DFT results

LiCrSe2 (space group P-3m1) by PET-OMat-S (machine-learned potential) => V/N 18.5 A^3/atom